ordered Hf0.5Zr0.5N(11-20) surface (P-6m2), 6.3 Å thick layer / PBEsol / surface energy: 2.8 J/m2